DFT results

Compound  Space group  System  Theory  Lowest optical phonon frequency at Γ (imaginary shown as negative) [cm⁻¹]
IrO2  P42/mnm  -1% uniaxial strain along [100]  hybrid DFT (HSE06)  191.1